Calculated properties

r2SCAN+rVV10 predicts that the (2-10) surface of Ag(AsF6)2 (P-1) (ending in 2 F (out of Ag(AsF6)2) over AgAs2F10 (out of Ag(AsF6)2) and Ag(AsF6)2, from the bulk band edges) has a conduction band minimum below the vacuum level of 8.79 eV.
DFT-HSE06 predicts that the (001) surface of Ba3Cu2O5 (Immm) (ending in BaO over CuO, from the bulk band edges) has a conduction band minimum below the vacuum level of 0.98 eV.
DFT-r2SCAN gives a (101)-oriented surface of CuO (cupric oxide) (P42/mmc) (O termination above 2 Cu, from the bulk band edges) a conduction band minimum below the vacuum level of 5.07 eV.
DFT-r2SCAN predicts that monoclinic zinc diarsenide(001) surface (ZnAs termination above ZnAs and 2 As, from the bulk band edges) has a conduction band minimum below the vacuum level of 4.10 eV.
DFT-r2SCAN predicts that a (10-10)-oriented surface of thallium titanium fluoride Tl2TiF6 (P-3m1) (Tl termination above F, from the bulk band edges) has a conduction band minimum below the vacuum level of 3.13 eV.
r2SCAN+U predicts that olivine manganese(III) phosphate(010) surface (O termination above MnPO2, from the bulk band edges) has a conduction band minimum below the vacuum level of 6.69 eV.
DFT-r2SCAN gives a (101)-oriented surface of strontium hafnium vanadium oxide SrHfV2O8 (C2/m) (2 O termination above 2 O and V, from the bulk band edges) a conduction band minimum below the vacuum level of 4.28 eV.
DFT-r2SCAN predicts that the (0001) surface of KAs4O6(N3) (P6/mmm) (ending in half a plane of K over 3 O, from the bulk band edges) has a conduction band minimum below the vacuum level of 1.58 eV.